DFT results

HISS run on O vacancy decorated with 2 F atoms near the amorphous HfO2/amorphous In2O3 interface, 0.6 Å into the amorphous In2O3 from interface 1 (remark: one site in one model; the same calculation in HSE06 missed its lab check) finished: E(+2/0) − EV, with EV of amorphous In2O3 = 1.34 eV